DFT results

Q: What does r²SCAN+U give for RbKPuBr6 (#9)?
A: The mean atomic volume is 36 Å^3/atom.

Q: What does HSE06 give for Cs2Se (Pnma)?
A: The theoretical Eg is 2.9 eV.

Q: What does HSE06 give for LiSiBS4 (#82)?
A: The theoretical Eg is 4.1 eV.

Task: estimate the r²SCAN result for MnCu4Au5 (#123).
Answer: free-carrier plasma frequency 7.43 eV, Fermi-surface rms average of vF 10.2 ×10⁵ m/s, product of electrical resistivity ρ and carrier mean free path λ 9.54 ×10⁻¹⁶ Ω m², lowest free-carrier plasma energy 7.24 eV, largest principal plasma frequency 7.81 eV and ρ0λ along the best axis 9.20 ×10⁻¹⁶ Ω m²